DFT results

Task: estimate the r2SCAN result for Ga16Ni7Zr6 (#225).
Answer: volume 15.3 Å³ per atom

Task: estimate the r2SCAN result for FeCo2Si (#63) (no spin).
Answer: volume 10.2 Å³ per atom